Calculated properties

gas-phase reaction RhI3 → RhI2 + I by ωB97M(2)//PBE0-D3(BJ) (remark: not checked against measurements; a ground state's spin is unsure) -> reaction enthalpy at 298 K 195.8 kJ/mol
gas-phase reaction TaCl5 + HF → TaFCl4 + HCl by PBE0-D3(BJ) -> reaction enthalpy at 298 K -24.5 kJ/mol, reaction entropy at 298 K and 1 bar 10 J/(mol K)
gas-phase reaction Al(CH3CH(CH2)CH3)2(acac) → Al(CH3CH(CH2)CH3)(acac) + CH3CH(CH2)CH3, acac: acetylacetonate by optB88-vdW//PBE0-D3(BJ) (remark: not checked against measurements) -> reaction enthalpy at 298 K 301.5 kJ/mol
gas-phase reaction Al(EtCp)(CH3)2 → Al(CH3)2 + EtCp by r2SCAN+rVV10//PBE0-D3(BJ) (remark: not checked against measurements) -> reaction enthalpy at 298 K 311.0 kJ/mol